crystal & symmetry & functional & result \\
\hline
Zr2Zn3Al & P63/mmc & r2SCAN meta-GGA & zz component of the Zr electric-field-gradient tensor in its principal axis system -1.46 ×10²¹ V/m²; EFG asymmetry parameter η at the Zr site 0.66; abs(C$_Q$) for Zr 6.20 MHz; highest-frequency Zr NQR line 1.73 MHz; zz component of the Zn electric-field-gradient tensor in its principal axis system 4.47 ×10²¹ V/m²; EFG asymmetry parameter η at the Zn site 0.28 \\
Zr$_5$Si$_2$Te & I4/mcm & r2SCAN meta-GGA & zz component of the Si electric-field-gradient tensor in its principal axis system 2.89 ×10²¹ V/m²; EFG asymmetry parameter η at the Si site 0.34; zz component of the Te electric-field-gradient tensor in its principal axis system 9.23 ×10²¹ V/m²; EFG asymmetry parameter η at the Te site 0.00 \\
Ca2NiTiO6 & R-3 & r2SCAN+U & zz component of the Ca electric-field-gradient tensor in its principal axis system 2.22 ×10²¹ V/m²; EFG asymmetry parameter η at the Ca site 0.00; abs(C$_Q$) for Ca 2.19 MHz; highest-frequency Ca NQR line 0.470 MHz; zz component of the Ni electric-field-gradient tensor in its principal axis system -0.52 ×10²¹ V/m²; EFG asymmetry parameter η at the Ni site 0.00 \\
VCoGe & Pnma & r2SCAN meta-GGA & zz component of the V electric-field-gradient tensor in its principal axis system 1.52 ×10²¹ V/m²; EFG asymmetry parameter η at the V site 0.50; abs(C$_Q$) for V 1.91 MHz; highest-frequency V NQR line 0.399 MHz; zz component of the Co electric-field-gradient tensor in its principal axis system -1.12 ×10²¹ V/m²; EFG asymmetry parameter η at the Co site 0.98 \\
TaV4Ru5 & P4/mmm & r2SCAN meta-GGA & zz component of the Ta electric-field-gradient tensor in its principal axis system -6.11 ×10²¹ V/m²; EFG asymmetry parameter η at the Ta site 0.00; abs(C$_Q$) for Ta 468 MHz; highest-frequency Ta NQR line 100 MHz \\
Ti$_5$Co$_4$Zn & P4/mmm & r2SCAN meta-GGA & zz component of the Zn electric-field-gradient tensor in its principal axis system 0.18 ×10²¹ V/m²; EFG asymmetry parameter η at the Zn site 0.00; abs(C$_Q$) for Zn 0.541 MHz; highest-frequency Zn NQR line 0.162 MHz \\
Y2AlSnC & P4/mmm & r2SCAN meta-GGA & zz component of the Sn electric-field-gradient tensor in its principal axis system -12.8 ×10²¹ V/m²; EFG asymmetry parameter η at the Sn site 0.00; zz component of the C electric-field-gradient tensor in its principal axis system 1.92 ×10²¹ V/m²; EFG asymmetry parameter η at the C site 0.00 \\
LiPb$_2$Br$_6$ & Pnnm & r2SCAN+rVV10 & zz component of the Li electric-field-gradient tensor in its principal axis system -0.03 ×10²¹ V/m²; zz component of the Pb electric-field-gradient tensor in its principal axis system 3.24 ×10²¹ V/m²; EFG asymmetry parameter η at the Pb site 0.39 \\
Gd2PdSi3 & P6/mmm & r2SCAN meta-GGA & zz component of the Pd electric-field-gradient tensor in its principal axis system 7.82 ×10²¹ V/m²; EFG asymmetry parameter η at the Pd site 0.00; abs(C$_Q$) for Pd 125 MHz; highest-frequency Pd NQR line 37.4 MHz; zz component of the Si electric-field-gradient tensor in its principal axis system 1.59 ×10²¹ V/m²; EFG asymmetry parameter η at the Si site 0.58 \\
C$_8$H$_6$CdCl$_2$N$_4$ & Cmcm & r2SCAN+rVV10 & zz component of the Cd electric-field-gradient tensor in its principal axis system -5.59 ×10²¹ V/m²; EFG asymmetry parameter η at the Cd site 0.07; zz component of the Cl electric-field-gradient tensor in its principal axis system -7.29 ×10²¹ V/m²; EFG asymmetry parameter η at the Cl site 0.25; abs(C$_Q$) for Cl 14.4 MHz; highest-frequency Cl NQR line 7.27 MHz \\
BiNiSe & P2$_1$3 & r2SCAN meta-GGA & zz component of the Bi electric-field-gradient tensor in its principal axis system 76.9 ×10²¹ V/m²; EFG asymmetry parameter η at the Bi site 0.00; abs(C$_Q$) for Bi 785 MHz; highest-frequency Bi NQR line 131 MHz; zz component of the Ni electric-field-gradient tensor in its principal axis system -0.23 ×10²¹ V/m²; EFG asymmetry parameter η at the Ni site 0.00 \\
Sm3Co11B4 & P6/mmm & r2SCAN meta-GGA & zz component of the B electric-field-gradient tensor in its principal axis system -0.19 ×10²¹ V/m²; EFG asymmetry parameter η at the B site 0.00; abs(C$_Q$) for B 0.190 MHz; highest-frequency B NQR line 0.095 MHz \\